1. MgInCr4Se8 [F-43m], at 300 K: r2SCAN cutoff frequency for 50% of the phonon heat transport in 100 nm grains 53 cm⁻¹, cutoff frequency for 90% of the phonon heat transport in 100 nm grains 118 cm⁻¹
2. CaSeO₃ (calcium selenite) [No. 14], T = 300 K: r2SCAN cutoff frequency for 50% of the phonon heat transport in 100 nm grains 68 cm⁻¹, cutoff frequency for 90% of the phonon heat transport in 100 nm grains 201 cm⁻¹
3. orthorhombic dicalcium germanide, T = 600 K: r2SCAN cutoff frequency for 50% of the phonon heat transport in 100 nm grains 59 cm⁻¹, cutoff frequency for 90% of the phonon heat transport in 100 nm grains 154 cm⁻¹
4. tapiolite-(Mn) (manganese tantalate), T = 300 K: r2SCAN+U cutoff frequency for 50% of the phonon heat transport in 100 nm grains 86 cm⁻¹, cutoff frequency for 90% of the phonon heat transport in 100 nm grains 267 cm⁻¹
5. NbNiIn [F-43m], at 600 K: r2SCAN cutoff frequency for 50% of the phonon heat transport in 100 nm grains 94 cm⁻¹, cutoff frequency for 90% of the phonon heat transport in 100 nm grains 179 cm⁻¹
6. CaMg₃Si₄O₁₂ [No. 5], T = 600 K: r2SCAN cutoff frequency for 50% of the phonon heat transport in 100 nm grains 108 cm⁻¹, cutoff frequency for 90% of the phonon heat transport in 100 nm grains 452 cm⁻¹
7. BaSi₂P₂ [No. 105], T = 300 K: r2SCAN cutoff frequency for 50% of the phonon heat transport in 100 nm grains 51 cm⁻¹, cutoff frequency for 90% of the phonon heat transport in 100 nm grains 194 cm⁻¹
8. Ca₃Cr₃N₅ [No. 2], T = 600 K: r2SCAN cutoff frequency for 50% of the phonon heat transport in 100 nm grains 64 cm⁻¹, cutoff frequency for 90% of the phonon heat transport in 100 nm grains 217 cm⁻¹